DFT results

Task: estimate the DFT-r2SCAN result for magnesium sulfate (MgSO₄) [I4₁/amd, tetragonal].
Answer: net magnetic moment μ 0.0 μB/atom

Q: What does DFT-HSE06 give for lithium tungstate(IV)?
A: The computed band gap is 5.2 eV.
Experimentally, Li2WO4 (R-3) has an optical gap of 4.1 eV (direct allowed Tauc fit, UV-Vis Kubelka-Munk Tauc plot).

Q: What does r2SCAN+rVV10 give for B2 Cs1 O6 Ta1 [Cc, monoclinic] (gap: HSE06, wavelength: 589, thickness: 500)?
A: The computed Kane energy at the minimum direct band gap is 0.00 eV.

Task: estimate the PBEsol with Hubbard-I f levels result for Ca3 Cu1 Mg1 Sm1 [F4̄3m, cubic].
Answer: computed band gap in the Hubbard-I approximation (zero or set by a 4f level) 0.0 eV